crystal & symmetry & case & theory & ionization energy [eV] \\
\hline
GaAl2PSb2 & Imm2 & (100) surface, 4.2 Å film & N12-SX & 5.57 \\
silver zinc gallium sulfide (AgZn2GaS4) & - & (100) film, ~11 Å slab cut parallel to the {110} planes of the tetragonal parent structure & HSE & 6.87 \\
yttrium tungsten nitride (YWN3) & Ama2, no. 40 & (010) surface plane, d_slab = 21.7 Å & HSE & 5.44 \\
Bi2O3 & Pbcn & (010) surface, 10.4 Å film & r²SCAN+D4 & 5.06 \\
Ag2SnSe2Te & Cmc21, no. 36 & (010) surface plane, d_slab = 11.3 Å & r²SCAN & 5.46 \\
ordered InAs0.4Sb0.6 & Cm, no. 8 & (010) surface plane, d_slab = 4.5 Å & HSE & 5.28 \\
CeH2P2O6 & - & sheet & GGA-PBEsol & 6.69 \\
Zn2SnGeAs4 & I-4, no. 82 & (100) surface plane, d_slab = 8.6 Å & r²SCAN+D3(BJ) & 5.10 \\
calcium silver sulfide (CaAg2S2) & P-3m1, no. 164 & (11-20) surface plane, d_slab = 4.1 Å & HISS & 5.56 \\
In3AlN3P & Cm, no. 8 & (010) surface plane, d_slab = 10.7 Å & r²SCAN & 4.71 \\
Cd3SSeTe & Imm2, no. 44 & (100) surface plane, d_slab = 8.7 Å & r²SCAN & 5.67 \\
HgZnS2 & Cm & (010) surface, 3.9 Å film & r²SCAN & 6.00 \\